Simulation summary

Crystal  Theory  Segregation energy per defect [eV]  Excess volume ΔV/A [angstrom]
Σ19(116) grain boundary in Cu with S for its roomy atom and S for its tight atom  PET-MAD (a learned potential)  0.177  1.05